First-principles data

Calculations on the (010) surface of BiGaO3 [Pmc21] (11.8 Å film) with HSE yield an electron affinity of 3.52 eV.
Calculations on the V_Ge^{×} defect (site 7 of 7) in Ge7Sn5 [P3m1] (36-atom simulation cell, Sn-rich chemical potentials) with GGA-PBEsol yield a ΔE_f of 1.34 eV.
Calculations on the (0001) surface plane of Co9Ta2W [P-3m1] (12.4 Å thick layer) with GGA-PBEsol yield a γ_surf of 3.07 J/m^2.
Calculations on the (110) surface plane of BeCl3Tl [C2/m] (13.6 Å thick layer) with r2SCAN+rVV10 yield a γ_surf of 0.23 J/m^2.
Calculations on Au4BiIn7 [P-43m] with AM05 yield a mean density of states in a window of roughly ±0.4 eV centred on E_F of 0.341 states/eV per atom.
With r²SCAN, we obtain for Fe3Ni2Pt5 [P2/m] a mean density of states in a window of roughly ±0.4 eV centred on E_F of 0.663 states/eV per atom, a spin polarisation of the electronic states near the Fermi level of -51.40 % and a largest atomic spin magnetic moment of 3.359 μ_B.
Calculations on the V_Ca^{×} defect (site 1 of 2) in BiCa2O6Sn [R3] (30-atom cell, chemical potentials of the pure elements) with HSE (remark: doubtful: it includes the strain energy of another functional's geometry) yield a ΔE_f of 6.75 eV.
With optB88-vdW, we obtain for CHf3N2Zr [R3m] a mean density of states in a window of roughly ±0.4 eV centred on E_F of 0.480 states/eV per atom.
Calculations on F6MgSrZn [P312] with GGA-PBEsol yield a mean clamped-ion dielectric constant of 2.161, a long-wavelength index of refraction (isotropic average) of 1.470 and a refractive index difference n_e − n_o of -0.010.
With HSE, we obtain for the (010) surface plane of Cd2Te3Zn [Cc] (6.7 Å thick layer) an average nearest-neighbor distance of 2.673 Å, a distance between the top and bottom atomic planes of the slab of 4.962 Å and a shortest interatomic contact of 2.600 Å.
With GGA-PBEsol, we obtain for NTiZr5 [Cm] a mean density of states in a window of roughly ±0.4 eV centred on E_F of 0.998 states/eV per atom and an excess enthalpy over a mechanical mixture of P-31m Zr6N and P-31m Ti6N of 25.17 meV atom⁻¹.
With SevenNet-l3i5 (machine-learned potential), we obtain for Li3O4Os [C2/m] (remark: not the ground state) an enthalpy of formation of -1.58 eV atom⁻¹.